First-principles data

Formula	Space group	System	Method	Remark	Smallest-magnitude principal value of the ¹¹B hyperfine tensor [MHz]	Intermediate-magnitude principal value of the ¹¹B hyperfine tensor [MHz]	Largest-magnitude principal value of A(¹¹B) [MHz]	Core spin-polarisation contribution to the ¹¹B Fermi contact term [MHz]
h-boron nitride	P63/mmc	carbon-on-boron substitution paired with a hydrogen interstitial, at the measured lattice, charge +1, spin 1/2, about C3v symmetry, nucleus: B with 3 N at 1.43 to 1.47 Å, 2.9 Å from the atom with the most spin, mean of 6 alike	HSE06	this charge is never the stable one; in a test radical the isotropic part was over 25% off the all-electron value	-4.26	-6.78	-7.77	0.79